crystal; symmetry; method; calculated electronic band gap [eV]; expt.
GaAlSb2; R3m, #160; HSE06; 0.99; -
Ca(N3)2; Fddd, #70; HSE06; 4.77; -
chalcopyrite CuGaS2; I-42d; an optimally tuned hybrid with spin-orbit coupling; 2.33; band gap = 2.43 eV (chalcopyrite, direct)
Zn2SnGeP4; I-4; HSE06; 1.89; -